| crystal | space group | theory | remark | ΔH_mix relative to Mg2B (P-3m1) and Mg2C (P-3m1) [meV atom⁻¹] |
|---|---|---|---|---|
| Mg4BC | No. 156 | hybrid DFT (HSE06) | doubtful: the cell and its end members may not have kept one structure | -163.1 |